Computed values

PBEsol run on trigonal ordered Cd0.5Hg0.125Zn0.375Se (space group P3m1, #156), Sb_Se center (site 4 of 8), 1 of 24 replaced finished: substitution energy = 2.34 eV